{"compound": "CdFrAs", "space_group": "#187", "method": "r2SCAN meta-GGA", "B_0 [GPa]": 27}
{"compound": "ordered InSb0.5As0.5", "space_group": "#123", "system": "(3,3) superlattice", "method": "r2SCAN meta-GGA", "electronic DOS in a window of about ±0.4 eV centered on the Fermi energy [states/eV per atom]": 0.491}
{"compound": "Cd4MgHgSe4Te2", "space_group": "Pmn21", "system": "2 + 2 superlattice", "method": "MS2", "m_e* [m0]": 0.08}
{"compound": "ordered Hf0.5Ti0.5Br3", "space_group": "#162", "method": "r2SCAN+D3(BJ)", "remark": "doubtful: the k-mesh, or the interpolation on it, may be too coarse", "spin polarisation of the electronic states near the Fermi level [%]": 68.09, "largest local spin magnetic moment μ_spin [μB]": 0.619}
{"compound": "Cu6PtPdMg4", "space_group": "#166", "system": "(2,2) superlattice", "method": "DFT (PBEsol)", "E_f [eV/atom]": -0.32}
{"compound": "Al2S2Te", "space_group": "#109", "method": "HSE06 hybrid DFT", "median of the energy distribution of optical transitions [eV]": 6.907}
{"compound": "Bi2LuYO8", "space_group": "#2", "system": "(2,2) superlattice", "method": "HSE06 hybrid DFT", "E_f [eV/atom]": -2.00}
{"compound": "InAlAu2Hf4", "space_group": "#123", "system": "(1,1) superlattice", "method": "HSE06 hybrid DFT", "calculated energy band gap [eV]": 0.00}
{"compound": "YTaN2", "space_group": "P63/mmc", "method": "MACE-MPA-0 (machine-learned potential)", "B_0 [GPa]": 268}
{"compound": "Zn2Mg2SSe3", "space_group": "#8", "method": "PET-OMAD-S (machine-learned potential)", "E_f [eV/atom]": -0.98}
{"compound": "AmOCl", "space_group": "P4/nmm", "method": "LDA+U", "largest local spin magnetic moment μ_spin [μB]": 6.097}
{"compound": "MoNi3", "space_group": "P4/mmm", "method": "r2SCAN meta-GGA", "remark": "doubtful", "spin polarisation of the electronic states near the Fermi level [%]": -47.58, "largest local spin magnetic moment μ_spin [μB]": 0.708}
{"compound": "ZnSiSbAs", "space_group": "#5", "system": "(3,3) superlattice", "method": "HSE06 hybrid DFT", "E_f [eV/atom]": -0.13}
{"compound": "Y2AuZn", "space_group": "Pmma", "method": "DFT-LDA", "calculated energy band gap [eV]": 0.00}
{"compound": "NiLaGe2", "space_group": "#63", "method": "r2SCAN meta-GGA", "atomic volume [Å3/atom]": 19.3}
{"compound": "PdPtNi2Ge2", "space_group": "P4mm", "system": "1 + 1 superlattice", "method": "r2SCAN-L", "remark": "doubtful: it includes the strain energy of another functional's geometry", "E_f [eV/atom]": -0.37}
{"compound": "ordered Ti3Te0.5S0.5", "space_group": "#38", "system": "(1,1) superlattice", "method": "r2SCAN meta-GGA", "E_f [eV/atom]": -0.62}
{"compound": "AlZr2", "space_group": "#63", "method": "HSE06 hybrid DFT", "E_f [eV/atom]": -0.32}
{"compound": "NiPdFe3Co", "space_group": "#6", "method": "r2SCAN meta-GGA", "remark": "doubtful: it includes the strain energy of another functional's geometry", "E_f [eV/atom]": -0.02}
{"compound": "Ru3As2", "space_group": "#164", "method": "rev-vdW-DF2", "remark": "doubtful: it includes the strain energy of another functional's geometry", "E_f [eV/atom]": 0.06}
{"compound": "HfZrN2", "space_group": "P63/mmc", "method": "DFT (PBEsol)", "E_f [eV/atom]": -2.01}
{"compound": "Ta2ZrHfCr2C6", "space_group": "#31", "system": "(2,2) superlattice", "method": "optPBE-vdW", "remark": "not the ground state; doubtful: it includes the strain energy of another functional's geometry", "E_f [eV/atom]": -0.47}
{"compound": "ZrSeS", "space_group": "#166", "system": "(2,2) superlattice", "method": "r2SCAN+rVV10", "crystallographic density D_x [g/cm^3]": 4.568, "average distance from each atom to its closest neighbor [angstrom]": 2.608, "lattice constant a [angstrom]": 3.736, "c [angstrom]": 36.49, "average nearest-neighbor distance around S (CN = 3) [angstrom]": 2.564, "average nearest-neighbor distance around Se (CN = 3) [angstrom]": 2.697}
{"compound": "GaAlSc2N4", "space_group": "#6", "system": "(3,3) superlattice", "method": "DFT (PBEsol)", "m_e* [m0]": 0.34}
{"compound": "CdPdPtSc", "space_group": "#119", "method": "r2SCAN meta-GGA", "calculated energy band gap [eV]": 0.00}
{"compound": "Au2Ni2ZrHfSi4", "space_group": "#115", "system": "(2,2) superlattice", "method": "r2SCAN meta-GGA", "crystallographic density D_x [g/cm^3]": 9.778, "average distance from each atom to its closest neighbor [angstrom]": 2.449, "lattice constant a [angstrom]": 3.832, "c [angstrom]": 20.66, "average nearest-neighbor distance around Zr (CN = 16) [angstrom]": 3.084, "average nearest-neighbor distance around Hf (CN = 16) [angstrom]": 3.068}
{"compound": "Au2W3Ta3", "space_group": "#155", "system": "(1,1) superlattice", "method": "SCAN", "electronic DOS in a window of about ±0.4 eV centered on the Fermi energy [states/eV per atom]": 1.002}
{"compound": "SnInAg6", "space_group": "#65", "system": "(1,1) superlattice", "method": "mBEEF", "remark": "doubtful: it includes the strain energy of another functional's geometry", "E_f [eV/atom]": -0.04}
{"compound": "SrBaCs2Sb2", "space_group": "#49", "system": "(1,1) superlattice", "method": "mBEEF", "remark": "doubtful: it includes the strain energy of another functional's geometry", "E_f [eV/atom]": -0.91}
{"compound": "CoMoTaTi", "space_group": "#44", "method": "MACE-MPA-0 (machine-learned potential)", "atomic volume [Å3/atom]": 15.2}
{"compound": "NbSeS", "space_group": "#12", "method": "rVV10", "atomic volume [Å3/atom]": 21.3}
{"compound": "MoCrAs4", "space_group": "#187", "system": "(1,1) superlattice", "method": "MACE-MPA-0 (machine-learned potential)", "remark": "doubtful: it relaxed to a cell whose proportions differ from the given one's by over 8%", "B_0 [GPa]": 92}